First-principles data

At the N12 level, a Re dopant on a Cu site in CuPt₇ in Fm3̄m, no. 225 (1 out of 4) (remark: doubtful) shows a density of states within about 0.4 eV of the Fermi energy of 1.185 states/eV per atom. According to DFT-HSE06, neutral antisite Y on the In sublattice in Sn₂InY₂ in P4/mbm, no. 127 (30-atom host supercell) has a density of states within about 0.4 eV of the Fermi energy of 0.489 states/eV per atom.